First-principles data

## Cu_Ni at the NiSi2(111) (Si-terminated)/TiN(111) (N-terminated) coincidence interface, one solute atom per 0.88 nm², matched at 7:12 surface cells, rotated by 10.9°, TiN strained by -2.8% and -2.8%
GGA-PBEsol results
remark: not checked against measurements; an idealized interface, with no sites tried inside the TiN
minimum segregation energy over all sites, relative to a substitutional site in bulk NiSi2 (negative if bound): -0.86 eV

## W substituting for Ni at the Σ5 (310)[001] symmetric tilt grain boundary in fluorite NiSi2, one solute atom per 0.92 nm²
RPBE results
remark: not checked against measurements; the solute relaxes over 1 Å off that site
minimum segregation energy over all sites, relative to a substitutional site in bulk NiSi2 (negative if bound): -0.82 eV